Na2Zn(N3)4 (I-42m) was studied in HSE06 hybrid DFT, where its calculated band gap equals 5.20 eV.
Within rev-vdW-DF2, As4 Ta1 W1 (Cm) is found to have a density of 10.44 g/cm³, an energy above competing phases of 18 meV/atom and a states at Fermi level of 0.45 per eV per atom.
Within r2SCAN+rVV10, N1 Nb1 O1 (I41md) is found to have a formation energy of -1.95 eV per atom.
Within r2SCAN meta-GGA, Os1 Pt3 Sc2 Zr2 (Pn-3m) is found to have a volume of 17.9 Å³ per atom.
Within r2SCAN+rVV10, F2 H1 Na1 (R-3m) is found to have a net magnetic moment of 0.00 μB per atom.
Ca2 S5 Sn1 Sr2 (C2/m) was studied in HSE06 hybrid DFT, where its calculated band gap equals 2.19 eV.
Within r2SCAN with the coupling to phonons, LaAgBi2 (P4/nmm) is found to have a Sommerfeld coefficient γ in r2SCAN of 5.73 mJ/(mol K²).
Br1 O1 Y1 (P4/nmm) was studied in r2SCAN+D4, where its formation energy equals -3.26 eV per atom.
Bi1 Ca1 Na1 (P63/mmc) (temperature: 300, doping: 20) was studied in a relaxation time of 10 fs in PBE with spin-orbit coupling, where its peak power factor with electrons at 300 K for 10 fs equals 13.6 μW/(cm K²) and its peak power factor with holes at 300 K for 10 fs equals 8.5 μW/(cm K²).
Within a learned potential, which relaxed it where DFT didn't, Be2 Cu1 Ni2 Si1 (P4/mmm) is found to have a volume, as a learned potential alone relaxes it of 9.80 Å³ per atom, a formation energy, as a learned potential alone relaxes it of -0.303 eV per atom and an energy above rivals, as a learned potential alone relaxes it of 68 meV per atom.
Ca1 Mg2 Pd1 (Cmcm) was studied in r2SCAN, for the best-conducting or the mean polarisation, where its energy of the lowest plasmon for the best-conducting or the mean polarisation equals 9.06 eV.
CaGa2N2 (R-3m) (temperature: 300, carriers: holes, doping: 18) was studied in r2SCAN meta-GGA, where its electronic permittivity, as AMSET was given it equals 7.0, its static permittivity, as AMSET was given it equals 15.2, its polar phonon's effective energy equals 75 meV and its longitudinal modulus, as AMSET was given it equals 268 GPa.